Calculated properties

Crystal	Case	Theory	Distance from the Ta solute to the nearest Si atom [Å]	Distance from the Ta solute to the nearest Mo atom [Å]	Bader partial charge of the Ta impurity atom [e]	Volume of the Voronoi polyhedron around the Ta solute [Å³]
tantalum substituted for silicon at the (112)[1-10] symmetrical tilt grain boundary in C11b-structured MoSi2	energetically preferred site, 0.82 nm² of boundary area per solute atom	r²SCAN	2.60	2.76	1.09	17.6